Calculations on Si adsorbed on Al-terminated Al3Ta(110) (1.4 Si atoms/nm², most stable site) with rev-vdW-DF2 (remark: metastable, as a structure with a displaced host atom lies lower) yield a z(Si) − z(top atoms of clean surface) of 1.06 Å, a minimum Si–Al interatomic distance of 2.47 Å and a net Bader charge of Si of -1.23 e.
Calculations on boron-site ruthenium (Ru_B) in zinc-blende BN with r²SCAN yield a net atomic charge of Ru from Bader analysis, defect charge state +2 of 1.49 e, a net atomic charge of Ru from Bader analysis, defect charge state +1 of 1.26 e, a net atomic charge of Ru from Bader analysis, defect charge state 0 of 1.06 e, a net atomic charge of Ru from Bader analysis, defect charge state -1 of 0.83 e and a net atomic charge of Ru from Bader analysis, defect charge state -2 of 0.60 e.
With ωB97M-V//ωB97X-D3(BJ), we obtain for the gas-phase F-loss channel [MoO2FCl]⁺ → [MoO2Cl]⁺ + F (remark: not checked against measurements) a dissociation energy at 0 K of 3.05 eV.
With HISS, we obtain for an O vacancy near the amorphous Al2O3/β-Ga2O3(-201) interface (1.1 Å into the amorphous Al2O3 from interface 1, total charge +2, reaction: H in the O vacancy + H on a nearby anion → the vacancy + H2) (remark: one path at one site in one model; the products have a lower arrangement; not checked against measurements) a barrier height for the reverse reaction of 0.26 eV.
With r²SCAN, we obtain for Mg on Ti's site in TiSi2 in Fddd (remark: not checked against measurements) a dissolution energy of Mg with elemental bulk Mg and Ti as reference states of 3.10 eV.
With DD-r2SCAN, we obtain for an indium–oxygen divacancy (Va_In–Va_O) in monoclinic ZnGaInO4 in P2/m (with its cations ordered, in its lowest form at each charge) (remark: the supercell may bias an open shell's anisotropy; not checked against measurements) a strain derivative of the formation energy in charge state 0 under tensile biaxial strain in the (001) plane of 60 meV/% and a slope of defect formation energy vs. axial tensile strain, uniaxial stress in the [100] direction, q = 0 of 60 meV/%.
With LAK on r2SCAN geometries, we obtain for an O atom (bonded to 2 In, 1 Ga and 1 Zn; 3.98 Å from the defect) at interstitial H (charge -1; as a hydroxyl; nearest metals Ga at 2.3 Å, Ga at 2.4 Å, Ga at 2.5 Å, In at 2.5 Å and In at 2.8 Å) in amorphous indium gallium zinc oxide with an atomic ratio of In:Ga:Zn = 2:3:1 (remark: such values missed their lab check; a learned potential made the glass; it may ionize in a larger cell; metals trap two of the electrons, and in HSE06 such forms are almost never as stable as charge +1) a ¹⁷O quadrupole coupling constant (C_Q) of -3.22 MHz.
With RPBE-D3//r2SCAN+rVV10, we obtain for Ta(NMe2)5 adsorbed on bare α-Al2O3(0001) (coverage 0.73 per nm², intact) (remark: not checked against measurements; partly dissociated, with a bond stretched by over 18%; at best metastable, as a reacted form is lower in r2SCAN+rVV10) an Ead (negative values indicate attraction to the surface) of -2.51 eV.
Calculations on a surface O atom (bonded to Si, and to Hf of the adsorbate; 0.3 Å below the adsorbate-free surface's top heavy atom) beside the adsorbed product of the step O-Hf(NEt2)3* + H2O → O-Hf(NEt2)2(OH)* + HNEt2 (earlier: Hf(NEt2)4 binds at O-H and loses NEt2 as HNEt2) on α-cristobalite SiO2(101) slab with single (Q3) silanols at a coverage of 4.9 nm⁻² (coverage 0.61 per nm²) with r2SCAN ΔSCF on r2SCAN+rVV10 geometries (remark: its lab check passed, but had no case like this; the product may have lower forms) yield a binding energy Eb of the oxygen 1s level with respect to the vacuum level of the surface without adsorbates (calibrated to one measured line) of 536.39 eV, an O 1s binding energy shift relative to the substrate peak of -1.59 eV, an initial-state contribution to the O 1s core-level shift relative to the substrate peak of -0.93 eV and an O 1s final-state shift vs. the substrate line of -0.66 eV.
With r2SCAN+rVV10, we obtain for the reaction AlMe3 → C3H8Al* + H* (by C-H scission; AlMe3 = trimethylaluminium) on Cu2O(100) with 5.6 bridging OH per nm² (a model of copper's native oxide) (1.43 nm² cell) a H–O bond length of the newly formed bond in the product of 0.96 Å and a C–Cu bond length of the newly formed bond in the product of 1.90 Å.
With ωB97M-V//ωB97X-D3(BJ), we obtain for the gas-phase ion-pair formation e⁻ + HfCp2(NH2)2 → HfCp2(NH2)⁺ + NH2⁻ + e⁻ (remark: not checked against measurements) a thermodynamic energy threshold E_thr at 0 K of 8.35 eV.
With PBE0-D3(BJ)//ωB97X-D3(BJ), we obtain for the gas-phase dissociative ionization e⁻ + GeCl3(NEtMe) → GeCl2(NEtMe)⁺ + Cl + 2 e⁻ (remark: not checked against measurements) a thermodynamic energy threshold E_thr at 0 K of 11.02 eV.